Simulation summary

crystal  space group  theory  calculated widest gap near the Fermi level [eV]  calculated gap between filled and empty levels [eV]
LaAuOS  Cmme  DD-RSH-CAM+SOC  1.875  1.875